{"compound": "Ba6La2Al4O15", "space_group": "P2/c", "method": "DFT (r2SCAN)", "volume [Å³/atom]": 17}
{"compound": "Hf4Ti3Nb", "space_group": "Pmm2", "method": "DFT (r2SCAN)", "permittivity at 633 nm (ε1)": -2.5, "permittivity at 633 nm (ε2)": 29}
{"compound": "C16H28Cl6MnN4", "space_group": "P-1", "method": "r2SCAN+rVV10", "theoretical least direct gap [eV]": 2.97}
{"compound": "Rb2NaTlCl6", "space_group": "P21/c", "method": "r2SCAN+rVV10 shifted to the HSE06 gap", "refractive index at long wavelengths": 1.75, "electronic permittivity": 3.05, "refractive index at 589 nm": 1.79, "birefringence at long wavelengths": 0.002, "birefringence at 589 nm": 0.002, "Abbe number": 21}